Calculated properties

formula; case; method; remark; energy of the initial state relative to the neutral passivated site alone and HCl in the gas [eV]; energy of the transition state relative to the neutral passivated site alone and HCl in the gas [eV]; reaction energy from separated reactants to separated products [eV]
Si DB backed by three O atoms near the Si0.5Ge0.5(001)/SiO2 interface, Si0.5Ge0.5 strained to Si; 3.6 Å into the amorphous SiO2 from interface 2, total charge 0, reaction: Si-H + HCl → Si-Cl + H2; r²SCAN; "one path at one site in one model; not checked against measurements"; -0.08; 1.50; -0.87